Computed values

crystal	system	functional	remark	indium 3d5/2 ionisation energy referred to the adsorbate-free surface's vacuum level after calibration against a single measured line [eV]
hydroxylated bixbyite In2O3(111), with 3.4 bridging OH per nm²	surface In atom (bonded to 5 O, and to S of the adsorbate; 1.4 Å below the adsorbate-free surface's top heavy atom; one of 2 alike) beside the adsorbed product of the step OH* + EtSH → SEt* + H2O, coverage 0.56 per nm²	r2SCAN ΔSCF on r2SCAN+rVV10 geometries	its lab check passed, but had no case like this; its calibration, in a metal, may not carry over; the product may have lower forms	448.38
silanol-terminated SiO$_2$ (α-cristobalite, (101) face) with 4.9 single ≡Si–OH sites per nm²	In atom (in Cl3HHfInO2; bonded to 2 O, and to 2 O of the surface) of the adsorbed product of the step In-O-H* + HfCl4 → In-O-HfCl3* + HCl (earlier: InMe3 binds at O-H and loses Me as CH4, then H2O replaces the grafted group's Me with OH, releasing CH4 (twice)), adsorbed at a surface density of 0.61 × 10¹⁴ per cm²	PBEsol ΔSCF on r2SCAN+rVV10 geometries	its lab check passed, but had no case like this; its calibration, in a metal, may not carry over; the product may have lower forms	451.37